{"compound": "trigonal BaSr₂ZrAl₂O₉", "space_group": "P3̄m1, trigonal", "system": "-0.5% biaxial strain in the (0001) plane", "method": "r²SCAN", "density of electronic states g(E) within roughly 0.4 eV on either side of the Fermi level [states/eV per atom]": 0.618, "strain energy E_s [meV per atom]": 0.590, "average in-plane normal stress (+ tensile, − compressive) [GPa]": -1.563}
{"compound": "Mg4Pt2GaSi", "space_group": "P-6m2", "method": "PBEsol", "bulk elastic modulus [GPa]": 102}